HSE06+MBD (on r2SCAN+D4's structures) predicts that O₁₂STe₃ (space group P1̄) (scheme: MBD, parts: layers) has an E_exf (HSE06+MBD) of 10.7 meV Å⁻².